At the r2SCAN+rVV10 level, an F atom (bonded to Si of the surface; accepting an H bond from O; one of 2 alike) of reacted XeF2 (split into Xe (with no bond to the surface) and 2 × F (on Si)) on Si(100)-(2×1), with one OH and one H on each dimer, and every OH on the same side of the row (coverage 0.85 per nm²) (remark: other products may be lower) shows a F(adsorbate)-Si(surface) bond distance of 1.62 Å, a hydrogen-bond distance to the H of the donor O–H group of 2.14 Å and a vertical distance above the highest heavy atom of the adsorbate-free surface of 0.0 Å.

According to r2SCAN+rVV10, an F atom (bonded to Si, and to Mo of the surface) of intact adsorbed SiF4 on Mo(110)-(2×1) with 0.5 ML of O in threefold hollow sites (adsorbed at an areal density of 0.89/nm²) (remark: partly dissociated, with a bond stretched by over 18%; at best metastable, as a reacted form is lower) has a bond distance R(F–Si) of 1.91 Å, a F(adsorbate)-Mo(surface) bond distance of 2.10 Å and a vertical distance above the highest heavy atom of the adsorbate-free surface of 1.0 Å.

At the PBEsol at r2SCAN's lattice level, the (F_O + V_O) complex in alpha-quartz silicon(IV) oxide (#154) (defect charge 0, C1 point symmetry) shows a fluorine–silicon bond distance in the defect center of 1.595 Å.

At the r2SCAN+rVV10 level, a surface F atom (bonded to Si, and to Al of the adsorbate; 0.1 Å below the adsorbate-free surface's top heavy atom) beside reacted AlMe2(OiPr) (split into C4H10AlFO (with F from the slab, on F) and CH3 (on Si)) on β-Si3N4(0001) with 6.0 F and 6.0 NH per nm² (adsorbed at an areal density of 0.67/nm²) (remark: other products may be lower) shows a bond distance R(F–Si) of 1.66 Å and a distance from surface F to the bonded Al atom of the adsorbate of 1.89 Å.

At the r2SCAN+rVV10 level, an F atom (in F3Si; bonded to Si, and to Hf of the surface) of reacted SiF4 (split into F3Si (on Hf and O) and F (on Hf)) on clean monoclinic HfO2(-111) surface (adsorbed at an areal density of 0.76/nm²) (remark: other products may be lower) shows a bond distance R(F–Si) of 1.61 Å, a F(adsorbate)-Hf(surface) bond distance of 2.43 Å and a vertical distance above the highest heavy atom of the adsorbate-free surface of 1.0 Å.

According to DFT (r2SCAN), F on C's site next to Ti on Si's site in 4H-SiC (P63mc) (4H polytype, charge +3, C1 symmetry) has a shortest F–Si bond length at the defect of 1.908 Å and a net μ_spin of 0 μ_B.

According to r2SCAN+rVV10, an F atom (in F3Si; bonded to Si, and to Zr of the surface) of reacted SiF4 (split into F3Si (on O and Zr) and F (on Zr)) on clean monoclinic ZrO2(-111) surface (adsorbed at an areal density of 0.75/nm²) (remark: other products may be lower) has a bond distance R(F–Si) of 1.61 Å, a F(adsorbate)-Zr(surface) bond distance of 2.46 Å and a vertical distance above the highest heavy atom of the adsorbate-free surface of 1.0 Å.

At the r2SCAN+rVV10 level, an F atom (bonded to Si, and to In of the surface) of intact adsorbed SiF4 on OH-terminated amorphous InGaZnO4 (6.9 OH nm⁻²) (adsorbed at an areal density of 0.86/nm²) (remark: one small patch, and a learned potential made the glass; the surface is metastable, as it has a lower form; a bond of the surface opens) shows a bond distance R(F–Si) of 1.82 Å, a F(adsorbate)-In(surface) bond distance of 2.22 Å and a vertical distance above the highest heavy atom of the adsorbate-free surface of -0.1 Å.

At the r2SCAN+rVV10 level, an F atom (bonded to Si; accepting an H bond from O; one of 2 alike) of intact adsorbed SiF2 on amorphous Al2O3 with 7.2 OH per nm² (coverage 0.90 per nm²) (remark: one small patch, and a learned potential made the glass; the surface is metastable, as it has a lower form; a bond of the surface opens) shows a bond distance R(F–Si) of 1.65 Å, a hydrogen-bond distance to the H of the donor O–H group of 1.97 Å and a vertical distance above the highest heavy atom of the adsorbate-free surface of 0.4 Å.

According to r2SCAN+rVV10, an F atom (bonded to Si of the surface) of reacted SiF2 (split into FSi (on Ni and Si) and F (on Si)) on bare NiSi(010), in the setting Pnma, whose b is the shortest axis (coverage 0.89 per nm²) (remark: the thin slab distorts; the surface is metastable, as it has a lower form; other products may be lower) has a F(adsorbate)-Si(surface) bond distance of 1.61 Å and a vertical distance above the highest heavy atom of the adsorbate-free surface of 1.6 Å.